DFT results

Q: What does DFT-r2SCAN give for HgK2Se2 (#139)?
A: The volume is 38.0 Å³/atom.

Task: estimate the DFT-PBEsol result for AlGaP2O8 (Cm) (remark: doubtful: two programs disagree under PBEsol).
Answer: volume 11.3 Å³/atom

Q: What does DFT-r2SCAN give for NbPd2 (#71)?
A: The volume is 15.6 Å³/atom.

Q: What does HISS give for SiGe7 (P-4m2) (-3% uniaxial strain along [110])?
A: The volume is 21.8 Å³/atom.

Task: estimate the r²SCAN+rVV10 result for GeMgO4Sn2 (#107).
Answer: volume 15.8 Å³/atom

Q: What does revPBE0 give for Ba6SSe3Te2 (#12)?
A: The volume is 39.1 Å³/atom.

Q: What does DFT-PBEsol give for In2N4ScY (#139) (at a pressure of 4 GPa)?
A: The volume is 12.5 Å³/atom.

Task: estimate the MACE-MPA-0 (machine-learned potential) result for Au4MnTi (#65).
Answer: volume 17.1 Å³/atom

Q: What does r²SCAN50+SOC give for Ag2BaBr8 (#97) (remark: doubtful: it relaxed to a cell whose proportions differ from the given one's by over 8%)?
A: The volume is 33.9 Å³/atom.

Task: estimate the DFT-PBEsol result for Br4HgLi2 (#121) (at a pressure of 1.5 GPa).
Answer: volume 25.8 Å³/atom

Q: What does DFT-PBEsol give for Ge2HfO8Zr (#8)?
A: The volume is 12.3 Å³/atom.

Task: estimate the DFT-PBEsol result for AsCu3Se4 (#215) (at a pressure of 0.5 GPa).
Answer: volume 20.9 Å³/atom